* reaction CH3CHCH2N(CH3)CH3* → CH3CHCH2* + N(CH3)2* on Al/Cu-terminated θ-CuAl2(101): RPBE//rev-vdW-DF2 E_TS − E_IS, with the adsorbed reactant as initial state 1.03 eV
* the reaction MoCp(CO)2(NO)* → Mo(cyclo[CCHCHCHCH])(CO)2(NO)* + H* on Mo(110) precovered with 9.1 CO per nm², 1.75 nm² cell: RPBE//rev-vdW-DF2 (remark: an adsorbed state may be short-lived; the barrier may be too high, as the path starts above the reactants' lowest state; the layer rearranges into a higher form than its reference, and a lower one may exist) E_TS − E_IS, with the adsorbed reactant as initial state 3.37 eV
* surface reaction SiBrI2_ads → SiBrI_ads + I_ads on tetragonal MoSi2(110) terminated by both Mo and Si atoms: r2SCAN+rVV10//rev-vdW-DF2 (remark: the same calculation in rev-vdW-DF2 missed its lab check; further bonds break past the saddle) E_TS − E_IS, with the adsorbed reactant as initial state 0.14 eV
* elementary step CH2CCH2* → CH2CCH* + H* on the Al/Cu-terminated η2-CuAl(001) surface, with cell axes ordered b < c < a: optB88-vdW//rev-vdW-DF2 (remark: the same calculation in rev-vdW-DF2 missed its lab check) E_TS − E_IS, with the adsorbed reactant as initial state 1.69 eV, apparent activation barrier, referenced to the gas-phase reactant -0.79 eV